Simulation summary

Al2BiP (space group I-42d), tin incorporated on the phosphorus sublattice (Sn(P)) by r2SCAN+rVV10, against HSE06's band edges -> donor energy level below the bottom of the conduction band 1.14 eV, acceptor ionization energy 0.66 eV, energy separation between the deepest defect level and the nearest band edge 0.66 eV
stannite Cu2HgSnTe4, interstitial carbon (C(i)) by r2SCAN, against HSE06's band edges -> donor energy level below the bottom of the conduction band 0.30 eV
Ca3Mg2Cu2P4 (space group P-3m1), interstitial sodium (Na(i)) by a hydrogen-like model (on r2SCAN's band mass) (remark: a hydrogen-like estimate) -> donor energy level below the bottom of the conduction band 0.03 eV, energy separation between the deepest defect level and the nearest band edge 0.03 eV
Mg2GaSbN4 (space group Pmn21), interstitial zinc (Zn(i)) by a hydrogen-like model (on r2SCAN's band mass) (remark: a hydrogen-like estimate) -> donor energy level below the bottom of the conduction band 0.03 eV, energy separation between the deepest defect level and the nearest band edge 0.14 eV
zinc-blende beryllium monosulfide, tin incorporated on the beryllium sublattice (Sn(Be)) by r2SCAN, against HSE06's band edges -> donor energy level below the bottom of the conduction band 1.33 eV, energy separation between the deepest defect level and the nearest band edge 1.95 eV
Sb3AsS6 (space group Pmc21), iron incorporated on the antimony sublattice (Fe(Sb)) by r2SCAN+rVV10, against HSE06's band edges -> donor energy level below the bottom of the conduction band 0.92 eV, acceptor ionization energy 1.09 eV, energy separation between the deepest defect level and the nearest band edge 0.53 eV
ferroelectric orthorhombic zirconium(IV) oxide, interstitial lithium (Li(i)) by r2SCAN, against HSE06's band edges -> donor energy level below the bottom of the conduction band 0.71 eV, energy separation between the deepest defect level and the nearest band edge 0.71 eV
HfZr3O8 (space group I-42m), interstitial F by r2SCAN, against HSE06's band edges -> donor energy level below the bottom of the conduction band 3.93 eV, acceptor ionization energy 1.90 eV, energy separation between the deepest defect level and the nearest band edge 1.90 eV
hexagonal GST147, interstitial scandium (Sc(i)) by a hydrogen-like model (on r2SCAN+rVV10's band mass) (remark: a hydrogen-like estimate) -> donor energy level below the bottom of the conduction band 0.00 eV, energy separation between the deepest defect level and the nearest band edge 0.01 eV
rhombohedral C60 polymer (carbon) (space group R-3m), silver at a substitutional site (Ag(C)) by r2SCAN+rVV10, against HSE06's band edges -> donor energy level below the bottom of the conduction band 0.98 eV, energy separation between the deepest defect level and the nearest band edge 0.34 eV
AgHg2GaS4 (space group I-42m), interstitial Na by a hydrogen-like model (on r2SCAN's band mass) (remark: a hydrogen-like estimate) -> donor energy level below the bottom of the conduction band 0.01 eV, energy separation between the deepest defect level and the nearest band edge 0.01 eV
InAlN2 (space group Pna21), interstitial P by r2SCAN, against HSE06's band edges -> donor energy level below the bottom of the conduction band 0.59 eV, energy separation between the deepest defect level and the nearest band edge 1.01 eV
Cd2Ge2AsP3 (space group C2), interstitial Na by a hydrogen-like model (on r2SCAN's band mass) (remark: a hydrogen-like estimate) -> donor energy level below the bottom of the conduction band 0.01 eV, energy separation between the deepest defect level and the nearest band edge 0.01 eV
Wadsley–Roth Nb12WO33, niobium-on-tungsten antisite (Nb(W)) by r2SCAN, against HSE06's band edges -> donor energy level below the bottom of the conduction band 2.07 eV, acceptor ionization energy 1.37 eV, energy separation between the deepest defect level and the nearest band edge 1.37 eV
tri-α-PbO2-type zinc tantalate, interstitial arsenic (As(i)) by r2SCAN, against HSE06's band edges -> donor energy level below the bottom of the conduction band 1.08 eV, acceptor ionization energy 3.57 eV, energy separation between the deepest defect level and the nearest band edge 2.06 eV
Mg2TeSe (space group R3m), germanium incorporated on the tellurium sublattice (Ge(Te)) by r2SCAN+rVV10, against HSE06's band edges -> donor energy level below the bottom of the conduction band 2.04 eV, acceptor ionization energy 1.79 eV, energy separation between the deepest defect level and the nearest band edge 0.84 eV
MgHg4Se5 (space group I-4m2), interstitial sodium (Na(i)) by a hydrogen-like model (on r2SCAN+rVV10's band mass) (remark: a hydrogen-like estimate) -> donor energy level below the bottom of the conduction band 0.00 eV, energy separation between the deepest defect level and the nearest band edge 0.00 eV
ZrSi2O6 (space group C2/c), interstitial nickel (Ni(i)) by r2SCAN, against HSE06's band edges -> donor energy level below the bottom of the conduction band 2.10 eV, acceptor ionization energy 6.21 eV, energy separation between the deepest defect level and the nearest band edge 3.28 eV
TiSn7O16 (space group Immm), cobalt incorporated on the tin sublattice (Co(Sn)) by r2SCAN, against HSE06's band edges -> donor energy level below the bottom of the conduction band 2.63 eV, acceptor ionization energy 1.92 eV, energy separation between the deepest defect level and the nearest band edge 1.47 eV
MgZn2S3 (space group Cmc21), sulfur vacancy defect (Vac(S)) by r2SCAN, against HSE06's band edges -> donor energy level below the bottom of the conduction band 1.95 eV, acceptor ionization energy 3.35 eV, energy separation between the deepest defect level and the nearest band edge 1.87 eV
Al2SbP (space group I-42d), interstitial hydrogen (H(i)) by r2SCAN, against HSE06's band edges -> donor energy level below the bottom of the conduction band 1.01 eV, energy separation between the deepest defect level and the nearest band edge 0.80 eV, acceptor ionization energy 0.80 eV, defect formation energy of interstitial hydrogen in the +1 charge state for E_F at the top of the valence band 1.03 eV
MoN2 (molybdenum dinitride) (space group P-6m2), iodine incorporated on the nitrogen sublattice (I(N)) by r2SCAN, against HSE06's band edges -> donor energy level below the bottom of the conduction band 0.38 eV, energy separation between the deepest defect level and the nearest band edge 0.48 eV
Bi7Ta3O18 (space group P1), interstitial Ni by r2SCAN, against HSE06's band edges -> donor energy level below the bottom of the conduction band 1.06 eV, energy separation between the deepest defect level and the nearest band edge 1.30 eV
ZnInGaO4 (IGZO) (space group R3m), chromium incorporated on the gallium sublattice (Cr(Ga)) by r2SCAN, against HSE06's band edges -> donor energy level below the bottom of the conduction band 1.05 eV, energy separation between the deepest defect level and the nearest band edge 1.05 eV, defect emission peak energy 0.99 eV, defect capture barrier E_b (classical) 0.25 eV